Simulation summary

Calculations on an isolated neutral Te–Bi atom pair (best candidate found for the electronic ground state) with scalar-relativistic r²SCAN yield an energy of the next electron configuration found above the lowest at 0.45 Å separation of 0.63 eV, an energy of the next electron configuration found above the lowest at 0.6 Å separation of 0.21 eV, an energy of the next electron configuration found above the lowest at 0.7 Å separation of 0.22 eV, an energy of the next electron configuration found above the lowest at 0.8 Å separation of 0.14 eV, an energy of the next electron configuration found above the lowest at 0.9 Å separation of 0.25 eV and an energy of the next electron configuration found above the lowest at 1 Å separation of 0.35 eV.